Formula; Symmetry; Case; Functional; Result
monoclinic VNi2Sn; P2_1/m; -; r2SCAN; electronic DOS in a window of about ±0.2 eV centered on the Fermi energy 0.622 states/eV per atom
InGa3N3Sb; Cm; -2.4% biaxial strain in the (001) plane; AM05; "electronic DOS in a window of about ±0.2 eV centered on the Fermi energy 0.171 states/eV per atom; average in-plane stress (tensile positive) -1.987 GPa"